{"compound": "polar orthorhombic HfO₂", "space_group": "Pca2₁, #29", "system": "Ti–Al complex (Ti_Hf–Al_Hf), charge 0, spin 1/2, about C1 symmetry, nucleus: Ti with 7 O at 1.84 to 2.70 Å, part of the defect, 2.7 Å from the atom with the most spin", "method": "HSE06 hybrid DFT", "remark": "transition-metal guests' couplings missed their lab check; a lower, rearranged state exists; the electron may be partly the host's own", "A_iso(⁴⁷Ti) [MHz]": 1.03, "A_dip(⁴⁷Ti) (A∥ = A_iso + 2A_dip) [MHz]": -0.08}
{"compound": "rutile TiO2", "space_group": "P42/mnm", "system": "Pt on Ti's site, charge -1, spin 1/2, about D2h symmetry, nucleus: Ti with 6 O at 1.88 to 1.99 Å, 3.58 Å from the atom with the most spin, mean of 4 alike", "method": "r²SCAN on HSE06 geometries", "remark": "hardly checked against measurements for such a metal; much of the isotropic part may be the PAW potential's error; the orbital term is left out, and may be large; in a test radical the isotropic part was over 25% off the all-electron value", "A_iso(⁴⁷Ti) [MHz]": 2.66}